YCu2Ag2Zn2 [Imm2, no. 44] / GAM / mean density of states in a window of roughly ±0.4 eV centred on EF: 0.459 states/eV per atom / enthalpy of mixing ΔH_mix from the I4/mmm end members YCu4Zn2 and YAg4Zn2: 29.77 meV atom⁻¹